Computed values

Sc4Pd3Au2 in C2/m was studied in r2SCAN, where its ħω_p equals 3.69 eV, its Fermi velocity vF (rms) equals 4.14 ×10⁵ m/s, its ρλ equals 16.1 ×10⁻¹⁶ Ω m², its minimum plasma energy ħω_p equals 3.48 eV, its plasma frequency along the direction where it is highest equals 3.88 eV and its ρλ product along the best axis equals 14.6 ×10⁻¹⁶ Ω m².
Within r2SCAN+U, calcium ferrate(IV) in No. 74 is found to have a ħω_p of 2.90 eV, a Fermi velocity vF (rms) of 5.60 ×10⁵ m/s, a ρλ of 34.9 ×10⁻¹⁶ Ω m², a minimum plasma energy ħω_p of 2.74 eV, a plasma frequency along the direction where it is highest of 3.01 eV and a ρλ product along the best axis of 33.0 ×10⁻¹⁶ Ω m².
Within r2SCAN, CaPtGa in No. 194 is found to have a ħω_p of 6.35 eV, a Fermi velocity vF (rms) of 7.47 ×10⁵ m/s, a ρλ of 9.91 ×10⁻¹⁶ Ω m², a minimum plasma energy ħω_p of 5.27 eV, a plasma frequency along the direction where it is highest of 6.83 eV and a ρλ product along the best axis of 8.57 ×10⁻¹⁶ Ω m².
Within r2SCAN, BaCaPd4Sn2 in No. 187 is found to have a ħω_p of 5.07 eV, a Fermi velocity vF (rms) of 6.52 ×10⁵ m/s, a ρλ of 13.6 ×10⁻¹⁶ Ω m², a minimum plasma energy ħω_p of 1.76 eV, a plasma frequency along the direction where it is highest of 6.08 eV and a ρλ product along the best axis of 9.74 ×10⁻¹⁶ Ω m².
MgRhPtSn in I-4m2 was studied in r2SCAN, where its ħω_p equals 6.17 eV, its Fermi velocity vF (rms) equals 9.52 ×10⁵ m/s, its ρλ equals 12.9 ×10⁻¹⁶ Ω m², its minimum plasma energy ħω_p equals 4.65 eV, its plasma frequency along the direction where it is highest equals 8.43 eV and its ρλ product along the best axis equals 7.10 ×10⁻¹⁶ Ω m².
Ti3TaNi12 in P4/mmm was studied in r2SCAN, where its ħω_p equals 2.50 eV, its Fermi velocity vF (rms) equals 2.03 ×10⁵ m/s, its ρλ equals 18.1 ×10⁻¹⁶ Ω m², its minimum plasma energy ħω_p equals 2.30 eV, its plasma frequency along the direction where it is highest equals 2.60 eV and its ρλ product along the best axis equals 15.7 ×10⁻¹⁶ Ω m².
La3Zn4Ge4 in No. 12 was studied in r2SCAN, where its ħω_p equals 2.82 eV, its Fermi velocity vF (rms) equals 4.93 ×10⁵ m/s, its ρλ equals 32.4 ×10⁻¹⁶ Ω m², its minimum plasma energy ħω_p equals 2.17 eV, its plasma frequency along the direction where it is highest equals 3.43 eV and its ρλ product along the best axis equals 22.8 ×10⁻¹⁶ Ω m².
Within r2SCAN, La3Ir2Cu3 in No. 63 is found to have a ħω_p of 1.92 eV, a Fermi velocity vF (rms) of 2.36 ×10⁵ m/s, a ρλ of 35.4 ×10⁻¹⁶ Ω m², a minimum plasma energy ħω_p of 1.76 eV, a plasma frequency along the direction where it is highest of 2.09 eV and a ρλ product along the best axis of 29.4 ×10⁻¹⁶ Ω m².
Within r2SCAN, Cs3Rb2UO6 in No. 12 is found to have a ħω_p of 0.25 eV, a Fermi velocity vF (rms) of 0.62 ×10⁵ m/s, a ρλ of 527 ×10⁻¹⁶ Ω m², a minimum plasma energy ħω_p of 0.20 eV, a plasma frequency along the direction where it is highest of 0.30 eV and a ρλ product along the best axis of 394 ×10⁻¹⁶ Ω m².
WAlSi in No. 107 was studied in r2SCAN, where its ħω_p equals 3.84 eV, its Fermi velocity vF (rms) equals 4.08 ×10⁵ m/s, its ρλ equals 14.4 ×10⁻¹⁶ Ω m², its minimum plasma energy ħω_p equals 3.03 eV, its plasma frequency along the direction where it is highest equals 4.18 eV and its ρλ product along the best axis equals 12.2 ×10⁻¹⁶ Ω m².
Zr2AuAl2 in No. 127 was studied in r2SCAN, where its ħω_p equals 2.47 eV, its Fermi velocity vF (rms) equals 4.09 ×10⁵ m/s, its ρλ equals 33.6 ×10⁻¹⁶ Ω m², its minimum plasma energy ħω_p equals 1.66 eV, its plasma frequency along the direction where it is highest equals 3.59 eV and its ρλ product along the best axis equals 16.0 ×10⁻¹⁶ Ω m².
Sc5SbTe4 in No. 71 was studied in r2SCAN+rVV10, where its ħω_p equals 4.48 eV, its Fermi velocity vF (rms) equals 5.47 ×10⁵ m/s, its ρλ equals 14.0 ×10⁻¹⁶ Ω m², its minimum plasma energy ħω_p equals 4.21 eV, its plasma frequency along the direction where it is highest equals 4.78 eV and its ρλ product along the best axis equals 12.4 ×10⁻¹⁶ Ω m².
Y12Ni5Bi in No. 71 was studied in r2SCAN, where its ħω_p equals 1.61 eV, its Fermi velocity vF (rms) equals 1.69 ×10⁵ m/s, its ρλ equals 35.8 ×10⁻¹⁶ Ω m², its minimum plasma energy ħω_p equals 1.47 eV, its plasma frequency along the direction where it is highest equals 1.74 eV and its ρλ product along the best axis equals 31.0 ×10⁻¹⁶ Ω m².
PdPt7 in No. 225 was studied in r2SCAN, where its ħω_p equals 7.68 eV, its Fermi velocity vF (rms) equals 4.37 ×10⁵ m/s and its ρλ equals 4.29 ×10⁻¹⁶ Ω m².
In2Ga17 in R-3m was studied in r2SCAN, where its ħω_p equals 6.56 eV, its Fermi velocity vF (rms) equals 9.01 ×10⁵ m/s, its ρλ equals 11.0 ×10⁻¹⁶ Ω m², its minimum plasma energy ħω_p equals 6.55 eV, its plasma frequency along the direction where it is highest equals 6.59 eV and its ρλ product along the best axis equals 10.8 ×10⁻¹⁶ Ω m².
V4Zn5 in No. 139 was studied in r2SCAN, where its ħω_p equals 3.58 eV, its Fermi velocity vF (rms) equals 3.56 ×10⁵ m/s, its ρλ equals 14.8 ×10⁻¹⁶ Ω m², its minimum plasma energy ħω_p equals 2.74 eV, its plasma frequency along the direction where it is highest equals 4.84 eV and its ρλ product along the best axis equals 8.45 ×10⁻¹⁶ Ω m².
K2Ni2USe4 in No. 2 was studied in r2SCAN, where its ħω_p equals 1.21 eV, its Fermi velocity vF (rms) equals 2.36 ×10⁵ m/s, its ρλ equals 82.8 ×10⁻¹⁶ Ω m², its minimum plasma energy ħω_p equals 0.10 eV, its plasma frequency along the direction where it is highest equals 1.70 eV and its ρλ product along the best axis equals 45.3 ×10⁻¹⁶ Ω m².
Within r2SCAN+rVV10, BaCoSb2 in No. 63 is found to have a ħω_p of 2.14 eV, a Fermi velocity vF (rms) of 3.08 ×10⁵ m/s, a ρλ of 36.4 ×10⁻¹⁶ Ω m², a minimum plasma energy ħω_p of 1.99 eV, a plasma frequency along the direction where it is highest of 2.27 eV and a ρλ product along the best axis of 34.2 ×10⁻¹⁶ Ω m².
Nb5Co in No. 65 was studied in r2SCAN, where its ħω_p equals 5.74 eV, its Fermi velocity vF (rms) equals 4.91 ×10⁵ m/s, its ρλ equals 7.99 ×10⁻¹⁶ Ω m², its minimum plasma energy ħω_p equals 5.23 eV, its plasma frequency along the direction where it is highest equals 6.50 eV and its ρλ product along the best axis equals 6.32 ×10⁻¹⁶ Ω m².
Within r2SCAN, Rh2AgB in No. 164 is found to have a ħω_p of 5.81 eV, a Fermi velocity vF (rms) of 6.20 ×10⁵ m/s, a ρλ of 9.56 ×10⁻¹⁶ Ω m², a minimum plasma energy ħω_p of 5.70 eV, a plasma frequency along the direction where it is highest of 6.03 eV and a ρλ product along the best axis of 9.14 ×10⁻¹⁶ Ω m².
Sc3MgFe8 in No. 160 was studied in r2SCAN, where its ħω_p equals 3.14 eV, its Fermi velocity vF (rms) equals 3.36 ×10⁵ m/s, its ρλ equals 21.3 ×10⁻¹⁶ Ω m², its minimum plasma energy ħω_p equals 3.12 eV, its plasma frequency along the direction where it is highest equals 3.16 eV and its ρλ product along the best axis equals 20.3 ×10⁻¹⁶ Ω m².
YRhPdAu in No. 47 was studied in r2SCAN, where its ħω_p equals 4.45 eV, its Fermi velocity vF (rms) equals 5.07 ×10⁵ m/s, its ρλ equals 13.2 ×10⁻¹⁶ Ω m², its minimum plasma energy ħω_p equals 4.07 eV, its plasma frequency along the direction where it is highest equals 4.94 eV and its ρλ product along the best axis equals 10.9 ×10⁻¹⁶ Ω m².
SrLa(BO3)2 in No. 15 was studied in r2SCAN, where its ħω_p equals 0.73 eV, its Fermi velocity vF (rms) equals 1.32 ×10⁵ m/s, its ρλ equals 132 ×10⁻¹⁶ Ω m², its minimum plasma energy ħω_p equals 0.11 eV, its plasma frequency along the direction where it is highest equals 1.22 eV and its ρλ product along the best axis equals 49.1 ×10⁻¹⁶ Ω m².
TaWCo6 in P-6m2 was studied in r2SCAN, where its ħω_p equals 2.85 eV, its Fermi velocity vF (rms) equals 2.73 ×10⁵ m/s, its ρλ equals 18.5 ×10⁻¹⁶ Ω m², its minimum plasma energy ħω_p equals 2.65 eV, its plasma frequency along the direction where it is highest equals 2.94 eV and its ρλ product along the best axis equals 17.6 ×10⁻¹⁶ Ω m².
Y3Bi2As in No. 164 was studied in r2SCAN+rVV10, where its ħω_p equals 2.37 eV, its Fermi velocity vF (rms) equals 6.91 ×10⁵ m/s, its ρλ equals 60.9 ×10⁻¹⁶ Ω m², its minimum plasma energy ħω_p equals 2.23 eV, its plasma frequency along the direction where it is highest equals 2.44 eV and its ρλ product along the best axis equals 58.1 ×10⁻¹⁶ Ω m².
Within r2SCAN, YPdPt2Si2 in No. 164 is found to have a ħω_p of 5.08 eV, a Fermi velocity vF (rms) of 7.29 ×10⁵ m/s, a ρλ of 16.8 ×10⁻¹⁶ Ω m², a minimum plasma energy ħω_p of 1.55 eV, a plasma frequency along the direction where it is highest of 6.13 eV and a ρλ product along the best axis of 11.9 ×10⁻¹⁶ Ω m².
Pd3Au2In2 in No. 166 was studied in r2SCAN, where its ħω_p equals 6.64 eV, its Fermi velocity vF (rms) equals 9.61 ×10⁵ m/s, its ρλ equals 11.1 ×10⁻¹⁶ Ω m², its minimum plasma energy ħω_p equals 5.79 eV, its plasma frequency along the direction where it is highest equals 7.02 eV and its ρλ product along the best axis equals 10.2 ×10⁻¹⁶ Ω m².
V4AlSiC2 in No. 187 was studied in r2SCAN, where its ħω_p equals 3.87 eV, its Fermi velocity vF (rms) equals 3.89 ×10⁵ m/s, its ρλ equals 14.2 ×10⁻¹⁶ Ω m², its minimum plasma energy ħω_p equals 1.44 eV, its plasma frequency along the direction where it is highest equals 4.62 eV and its ρλ product along the best axis equals 10.3 ×10⁻¹⁶ Ω m².
Co2Pt in Pnma was studied in r2SCAN, where its ħω_p equals 5.36 eV, its Fermi velocity vF (rms) equals 4.29 ×10⁵ m/s, its ρλ equals 9.76 ×10⁻¹⁶ Ω m², its minimum plasma energy ħω_p equals 5.00 eV, its plasma frequency along the direction where it is highest equals 5.77 eV and its ρλ product along the best axis equals 8.30 ×10⁻¹⁶ Ω m².
SrAgZn2 in No. 31 was studied in r2SCAN, where its ħω_p equals 4.89 eV, its Fermi velocity vF (rms) equals 7.03 ×10⁵ m/s, its ρλ equals 15.9 ×10⁻¹⁶ Ω m², its minimum plasma energy ħω_p equals 2.49 eV, its plasma frequency along the direction where it is highest equals 5.92 eV and its ρλ product along the best axis equals 11.4 ×10⁻¹⁶ Ω m².
Within r2SCAN, Mg2Ag3Ge in No. 194 is found to have a ħω_p of 4.96 eV, a Fermi velocity vF (rms) of 8.77 ×10⁵ m/s, a ρλ of 18.1 ×10⁻¹⁶ Ω m², a minimum plasma energy ħω_p of 4.16 eV, a plasma frequency along the direction where it is highest of 6.28 eV and a ρλ product along the best axis of 11.6 ×10⁻¹⁶ Ω m².
ScMg2In5 in No. 139 was studied in r2SCAN, where its ħω_p equals 6.56 eV, its Fermi velocity vF (rms) equals 9.40 ×10⁵ m/s, its ρλ equals 11.4 ×10⁻¹⁶ Ω m², its minimum plasma energy ħω_p equals 6.32 eV, its plasma frequency along the direction where it is highest equals 6.68 eV and its ρλ product along the best axis equals 11.0 ×10⁻¹⁶ Ω m².